First-principles data

Q: What does PET-OMAD-S (machine-learned potential) give for the (100) facet of In3N2As (Imm2) (3.7 Å film)?
A: The γ_surf is 0.65 J m⁻².

Q: What does rigid-ion Morse (force field) give for the (101) surface of rutile GeO2 (P42/mnm) (7.2 Å film)?
A: The γ_surf is 2.14 J m⁻².

Task: estimate the PET-OMAD-S (machine-learned potential) result for the (010) facet of AgCuS (Pnma) (7.9 Å film).
Answer: γ_surf 0.33 J m⁻²

Task: estimate the GGA-PBE result for the (010) facet of NbWSi4 (P21/m) (4.6 Å film).
Answer: γ_surf 2.10 J m⁻²

Q: What does PET-OMat-S (machine-learned potential) give for the (100) facet of Si3C (Pmn21) (8.4 Å film)?
A: The γ_surf is 1.27 J m⁻².

Q: What does PBE+D3(BJ) give for the (010) facet of orthorhombic Cd2SnO4 (14.9 Å film) (remark: doubtful: it includes the strain energy of another functional's geometry)?
A: The γ_surf is 1.19 J m⁻².

Task: estimate the PET-OMAD-S (machine-learned potential) result for the (010) surface of β-Ga2Se3 (Cc) (17.5 Å film).
Answer: γ_surf 0.37 J m⁻²

Q: What does DFT-LDA give for the (11-20) surface of GaBAs2 (R3m) (3.7 Å film) (remark: doubtful: it includes the strain energy of another functional's geometry)?
A: The γ_surf is 0.60 J m⁻².

Task: estimate the GGA-PBEsol result for the (0001) surface of Ni2In3 (P-3m1) (5.3 Å film).
Answer: γ_surf 1.14 J m⁻²

Task: estimate the revPBE result for the (11-20) facet of Zn4S3Se (P3m1) (5.7 Å film) (remark: doubtful: it includes the strain energy of another functional's geometry).
Answer: γ_surf 0.37 J m⁻²

Task: estimate the GGA-PBEsol result for the (11-20) facet of Si2CGe (P3m1) (8.6 Å film).
Answer: γ_surf 0.33 J m⁻²

Q: What does GGA-PBEsol give for the (100) facet of Zn5S2Se2Te (Imm2) (8.0 Å film)?
A: The γ_surf is 0.39 J m⁻².

Task: estimate the r²SCAN result for the (100) facet of YNi2Si2 (I4/mmm) (3.9 Å film).
Answer: γ_surf 1.88 J m⁻²

Q: What does revPBE+D3(BJ) give for the (0001) facet of rhombohedral In2O3 (7.3 Å film) (remark: doubtful: it includes the strain energy of another functional's geometry)?
A: The γ_surf is 1.47 J m⁻².

Q: What does PET-OMat-S+D3(BJ) (machine-learned potential) give for the (10-10) facet of HfSiC2 (P63mc) (11.7 Å film)?
A: The γ_surf is 1.42 J m⁻².

Task: estimate the r²SCAN+rVV10 result for the (10-10) facet of cinnabar-type HgSe (13.5 Å film) (remark: doubtful: it includes the strain energy of another functional's geometry).
Answer: γ_surf 0.46 J m⁻²

Task: estimate the GGA-PBEsol result for the (100) surface of alpha-CdSO4 (Pmn21) (6.5 Å film).
Answer: γ_surf 0.38 J m⁻²

Task: estimate the GGA-PBE result for the (110) surface of SnSiC2 (I-42d) (10.1 Å film).
Answer: γ_surf 2.27 J m⁻²

In the lab, ZrO2 (tetragonal, P42/nmc) shows a mean surface energy of 0.9 J/m² (powder, nanostructure, surface enthalpy, nanocrystalline, area from XRD crystallite size, oxide melt solution calorimetry).
Q: What does PET-OMat-S (machine-learned potential) give for the (100) surface of ZrO2 (P42/nmc) (5.4 Å film)?
A: The γ_surf is 1.60 J m⁻².

Task: estimate the GGA-PBE result for the (11-20) facet of RbScO2 (P63/mmc) (6.6 Å film).
Answer: γ_surf 0.51 J m⁻²

Task: estimate the GGA-PBEsol result for the (110) facet of Ta2O5 (Cmmm) (3.7 Å film).
Answer: γ_surf 0.64 J m⁻²

Task: estimate the r²SCAN result for the (001) surface of α-MgH2 (P42/mnm) (13.5 Å film).
Answer: γ_surf 0.82 J m⁻²

Task: estimate the DFT-LDA result for the (010) facet of orthorhombic InS (21.4 Å film) (remark: doubtful: it includes the strain energy of another functional's geometry).
Answer: γ_surf 0.88 J m⁻²

Q: What does DFT-LDA give for the (11-20) facet of GaAlPAs (P3m1) (3.9 Å film) (remark: doubtful: it includes the strain energy of another functional's geometry)?
A: The γ_surf is 0.73 J m⁻².